Calculated properties

SnGaTi₄ in P-6m2 (-1.5% biaxial strain in the (11-20) plane) was studied in r²SCAN, where its DOS within ~0.2 eV of EF equals 0.905 states/eV per atom, its strain-induced change in total energy equals 5.937 meV/atom and its mean in-plane stress σ∥ (positive = tensile) equals -3.816 GPa.
ZrGe₄SiN₈ in R3m was studied in GGA-PBEsol, where its directionally averaged long-wavelength refractive index equals 2.783.
Within GGA-PBEsol, ordered K₀.₇₅Rb₀.₂₅I in Cmmm is found to have a transverse sound velocity vt of the polycrystalline aggregate of 1.331 km/s and an elastic Debye temperature θD of 124.8 K.
Within r²SCAN, Cd₂PbRb₂Se₄ in C2/m is found to have a lowest zone-center optical phonon frequency (negative if imaginary) of 31.90 cm⁻¹, an average high-frequency dielectric constant of 5.624 and a directionally averaged long-wavelength refractive index of 2.371.